cyclo[CH2CH2CHCHCH] on Si-terminated ZrSi2(021) (c < a < b) by r2SCAN+rVV10//rev-vdW-DF2 (remark: the same calculation in rev-vdW-DF2 missed its lab check) → formation energy ΔEf with respect to gaseous CH4 and H2 4.64 eV